KRbGa₂F₆ (P1)
functional: PBEsol+D3(BJ)
remark: doubtful: it includes the strain energy of another functional's geometry
formation energy referenced to the P1̄ phases of RbGaF₃ and KGaF₃: 2.206 meV/atom